DFT results

According to r²SCAN on r²SCAN+rVV10 geometries, a C atom (in C2H6NSi; bonded to 3 H and N; one of 2 alike) of reacted SiH3(NMe2) (split into C2H6NSi (on Mo) and 3 × H (on Mo)) on Mo(110) (clean surface) (coverage 0.89 per nm²) (remark: other products may be lower; the hole is probably overscreened in this small cell; a charge-transfer final state, so the main line may lie higher) has a QTAIM charge of C in the presence of the core hole, including the hole's charge of -0.73 e and a core-hole-induced increase in the adsorbate's Bader electron count (overestimates CT) of 0.60.
According to r²SCAN on r²SCAN+rVV10 geometries, a C atom (in CH3; bonded to 3 H, and to Ge of the surface; one of 2 alike) of the adsorbed product of the step AlMe2* → AlMe* + Me* (earlier: AlMe3 monomer dissociates at its bond to Me) on bare Ge(100), with buckled dimers (p(2×2)) (coverage 0.78 per nm²) (remark: the product may have lower forms) has a ground-state QTAIM charge of C of -0.41 e, a QTAIM charge of C in the presence of the core hole, including the hole's charge of -1.19 e, a core-hole-induced increase in the adsorbate's Bader electron count (overestimates CT) of 0.42 and a peak-to-peak variation of the initial-state carbon 1s shift among like atoms of 0.12 eV.
According to r²SCAN on r²SCAN+rVV10 geometries, a C atom (bonded to 4 F) of intact adsorbed CF4 on clean (-111)-oriented monoclinic ZrO2 surface (coverage 0.75 per nm²) (remark: less sure, as electrons probably drifted into a level that the hole pulls down) has a QTAIM charge of C in the presence of the core hole, including the hole's charge of 1.54 e and a core-hole-induced increase in the adsorbate's Bader electron count (overestimates CT) of 0.11.
At the r²SCAN on r²SCAN+rVV10 geometries level, a C atom (bonded to H, N and C; one of 2 alike) of intact adsorbed pyridine on (0001)-oriented wurtzite-phase ZnO, surface-hydroxylated to 5.6 bridging OH groups/nm² (coverage 0.92 per nm²) (remark: the slab has an unscreened polarization field; a bond of the surface opens; less sure, as electrons probably drifted into a level that the hole pulls down) shows a QTAIM charge of C in the presence of the core hole, including the hole's charge of -0.76 e and a core-hole-induced increase in the adsorbate's Bader electron count (overestimates CT) of 0.39.
According to r²SCAN on r²SCAN+rVV10 geometries, a C atom (bonded to 3 H and N; one of 2 alike) of intact adsorbed HNMe2 on clean GaN(10-10) surface (coverage 1.01 per nm²) has a ground-state QTAIM charge of C of 0.32 e, a QTAIM charge of C in the presence of the core hole, including the hole's charge of -0.79 e and a core-hole-induced increase in the adsorbate's Bader electron count (overestimates CT) of 0.17.
At the r²SCAN on r²SCAN+rVV10 geometries level, a C atom (in C6H5CoO; bonded to H, 2 C and Co; one of 5 alike) of the adsorbed product of the step CoCp(CO)2 → Co(C5H5)(CO)* + CO* on Pd(111) (clean surface) (coverage 0.95 per nm²) (remark: may be in another magnetic state; the product may have lower forms) shows a ground-state QTAIM charge of C of -0.11 e, a QTAIM charge of C in the presence of the core hole, including the hole's charge of -1.25 e, a core-hole-induced increase in the adsorbate's Bader electron count (overestimates CT) of 0.77 and a peak-to-peak variation of the initial-state carbon 1s shift among like atoms of 0.08 eV.
At the r²SCAN on r²SCAN+rVV10 geometries level, a C atom (bonded to 3 H and C; one of 4 alike) of intact adsorbed SiH3(NiPr2) on W(110) (clean surface) (coverage 0.88 per nm²) (remark: partly dissociated, with a bond stretched by over 18%; at best metastable, as a reacted form is lower) shows a ground-state QTAIM charge of C of 0.06 e and a peak-to-peak variation of the initial-state carbon 1s shift among like atoms of 0.13 eV.
According to r2SCAN meta-GGA, a H–Ti defect pair (H_i–Ti_Si) in 4H-SiC (P63mc) (4H polytype, charge -1, on the Si site with 4 C at 1.88 to 1.89 Å, atom: C with 3 Si at 1.84 to 1.86 Å and 1 Ti at 2.02 Å, 2.0 Å from the defect) has a C Bader charge q (ground state) of -2.52 e and a Bader charge difference Δq of C (defective minus pristine crystal) of 0.21 e.
At the r²SCAN on r²SCAN+rVV10 geometries level, a C atom (bonded to 3 H and Si; one of 3 alike) of intact adsorbed SiHMe3 on distorted, bare (100) slab of cubic TaN (coverage 0.65 per nm²) (remark: the thin slab distorts; the surface is metastable, as it has a lower form; at best metastable, as a reacted form is lower; the hole is probably overscreened in this small cell) shows a QTAIM charge of C in the presence of the core hole, including the hole's charge of -1.47 e and a core-hole-induced increase in the adsorbate's Bader electron count (overestimates CT) of 0.41.
At the r²SCAN on r²SCAN+rVV10 geometries level, a C atom (bonded to 3 H and C; one of 3 alike) of intact adsorbed tBuNHNH2 on Cu(111) (clean surface) (coverage 1.14 per nm²) (remark: the hole is probably overscreened in this small cell) shows a QTAIM charge of C in the presence of the core hole, including the hole's charge of -1.12 e and a core-hole-induced increase in the adsorbate's Bader electron count (overestimates CT) of 0.44.
At the r²SCAN on r²SCAN+rVV10 geometries level, a C atom (in C5H2F6O2; bonded to 3 F and C; C-F 1.34 Å, C-C 1.52 Å) of reacted hexafluoroacetylacetone (enol) (inserted into a surface Si-Si bond) on F-terminated Si(100)-(2×1) (one F per dimer atom) (coverage 0.85 per nm²) (remark: other products may be lower) shows a ground-state QTAIM charge of C of 1.90 e, a QTAIM charge of C in the presence of the core hole, including the hole's charge of 0.86 e and a core-hole-induced increase in the adsorbate's Bader electron count (overestimates CT) of 0.14.
According to r²SCAN on r²SCAN+rVV10 geometries, a C atom (in C5H7O2; bonded to H and 2 C, and to C of the surface) of reacted acetylacetone (enol) (split into C5H7O2 (on C) and H (on C)) on diamond(100)-2×1, clean, symmetric-dimer model (coverage 0.99 per nm²) (remark: other products may be lower) has a ground-state QTAIM charge of C of -0.03 e, a QTAIM charge of C in the presence of the core hole, including the hole's charge of -1.01 e and a core-hole-induced increase in the adsorbate's Bader electron count (overestimates CT) of 0.73.
At the r²SCAN on r²SCAN+rVV10 geometries level, a C atom (in C2H4; bonded to 2 H and C, and to Pt of the surface; one of 2 alike) of the adsorbed product of the step Et* → CH2=CH2* + H* (earlier: Et is adsorbed alone) on bare Pt(111) (coverage 0.94 per nm²) (remark: the program warned about the relaxation's electronic state; the product may have lower forms) shows a ground-state QTAIM charge of C of -0.07 e, a QTAIM charge of C in the presence of the core hole, including the hole's charge of -1.06 e and a core-hole-induced increase in the adsorbate's Bader electron count (overestimates CT) of 0.82.
At the r2SCAN meta-GGA level, a W–C defect pair (W_Hf–C_O) in ordered Hf0.5Zr0.5O2 (Pc) (polar orthorhombic phase, Hf and Zr in alternate (001) planes, charge 0, on the O site with 2 Hf at 2.04 to 2.13 Å and 1 Zr at 2.17 Å, atom: C with 1 W at 1.78 Å, 1 Hf at 2.28 Å and 1 Zr at 2.31 Å, part of the defect) shows a C Bader charge q (ground state) of -1.25 e.
At the r²SCAN on r²SCAN+rVV10 geometries level, a C atom (bonded to 3 H and N; C-N 1.46 Å; one of 5 alike) of intact adsorbed SiH(NMe2)3 on clean (001) face of TiSi2 in the C54 structure (coverage 0.64 per nm²) (remark: the thin slab distorts; the surface is metastable, as it has a lower form) shows a ground-state QTAIM charge of C of 0.39 e and a peak-to-peak variation of the initial-state carbon 1s shift among like atoms of 0.28 eV.
At the r²SCAN on r²SCAN+rVV10 geometries level, a C atom (in C3H9Si; bonded to 3 H and Si; one of 3 alike) of the adsorbed product of the step SiMe3(NMe2) → SiMe3* + NMe2* on Rh(111) (clean surface) (coverage 1.01 per nm²) (remark: the product may have lower forms) shows a ground-state QTAIM charge of C of -0.73 e, a QTAIM charge of C in the presence of the core hole, including the hole's charge of -1.40 e and a core-hole-induced increase in the adsorbate's Bader electron count (overestimates CT) of 0.59.